| compound | case | theory | remark | log10 of the barrier-crossing rate in s⁻¹ per vacant site from the gas phase at 100 °C and 1 Torr | log10 of the barrier-crossing rate in s⁻¹ per vacant site from the gas phase at 200 °C and 1 Torr | log10 of the barrier-crossing rate in s⁻¹ per vacant site from the gas phase at 300 °C and 1 Torr | log10 of the barrier-crossing rate in s⁻¹ per vacant site from the gas phase at 400 °C and 1 Torr | log10 of the rate constant (s⁻¹) for reaction from the adsorbed state at 100 °C | log10 of the rate constant (s⁻¹) for reaction from the adsorbed state at 200 °C |
|---|---|---|---|---|---|---|---|---|---|
| α-cristobalite SiO2(101) with 4.9 single silanols per nm² | reaction O-B(OMe)2* + H2O → O-B(OH)(OMe)* + MeOH (co-reactant's ligand exchange; following O-H* + B(OMe)3 → O-B(OMe)2* + MeOH; the grafted B is bonded to one O of the surface), 1.63 nm² cell | transition-state theory on RPBE//r2SCAN+rVV10 | r2SCAN+rVV10 missed its lab check on barriers; a higher saddle may lie on the way | -6.5 | -5.0 | -4.0 | -3.3 | 0.3 | 2.6 |